Calculated properties

* IPZn (space group P2_1/m): rev-vdW-DF2 R(589 nm) 23.15 %, 589 nm refractive index 2.835, k (589 nm) 0.219, 193 nm refractive index 1.796, k (193 nm) 1.725
* Ag2CoY8 (space group C2/m): GGA-PBEsol R(589 nm) 53.80 %, 589 nm refractive index 2.764, k (589 nm) 3.125, 193 nm refractive index 1.042, k (193 nm) 1.574
* Ba2O4PbPd (space group I4/mmm): TASK R(589 nm) 33.71 %, 589 nm refractive index 3.519, k (589 nm) 0.901, 193 nm refractive index 1.767, k (193 nm) 0.693
* InMgPdZr (space group F-43m): GGA-PBEsol R(589 nm) 46.81 %, 589 nm refractive index 2.774, k (589 nm) 2.572, 193 nm refractive index 1.245, k (193 nm) 2.308
* Ag3Cu2Rh4 (space group Immm): GGA-PBEsol R(589 nm) 68.72 %, 589 nm refractive index 2.682, k (589 nm) 4.554, 193 nm refractive index 0.963, k (193 nm) 1.640
* PtSnTe4 (space group P-1): rev-vdW-DF2 R(589 nm) 57.96 %, 589 nm refractive index 3.524, k (589 nm) 3.614, 193 nm refractive index 1.159, k (193 nm) 1.921
* AgGa2InS4 (space group I4/m): SCAN R(589 nm) 24.40 %, 193 nm refractive index 1.913
* ordered Cs0.5Rb0.5TcF6 (space group R-3m): GGA-PBEsol R(589 nm) 8.075 %, 589 nm refractive index 1.794, k (589 nm) 0.001, 193 nm refractive index 1.516, k (193 nm) 0.009